Simulation summary

Calculations on Nd<sub>2</sub>NiO<sub>4</sub> (Fmmm) with PBEsol yield a longest Nd–neighbour distance in the first coordination sphere of 2.710 Å.